Calculated properties

Ga$_{7}$InTe$_{4}$S$_{4}$ (P3m1), I on the Te site (ITe) (site 2 of 4), 1 in 12; LDA (remark: doubtful: it includes the strain energy of another functional's geometry); substitution energy: 0.27 eV
ZrInSb2 (Amm2), Ti substituting for Zr, 1 in 6; PET-MAD-S 1.6 (machine-learned potential); substitution energy: 1.09 eV
CsRbCd$_{2}$Sb$_{2}$ (cesium rubidium cadmium antimonide) (P4mm), Si on the Sb site (SiSb) (site 1 of 2), 1 in 8; r2SCAN; substitution energy: 1.94 eV
strontium tungstate (SrWO$_{4}$) (C2/c), Si on the W site (SiW), 1 in 4; r2SCAN (remark: doubtful); substitution energy: 3.59 eV
SC16 gallium arsenide, P on the As site (PAs), 1 in 16; PET-OMat-S (machine-learned potential); substitution energy: -0.08 eV
rhombohedral perovskite AlBiO$_{3}$, Sb on the Al site (SbAl), 1 in 8; PBEsol; substitution energy: 7.07 eV
TaV$_{2}$Ga intermetallic (P4/mmm), Si on the Ga site (Si$_{\mathrm{Ga}}$), 1 in 8; PBEsol; substitution energy: -0.69 eV
ZnHg$_{3}$STe$_{3}$ (R3m), In on the Zn site (InZn), 1 in 4; PET-OMat-S (machine-learned potential); substitution energy: 0.23 eV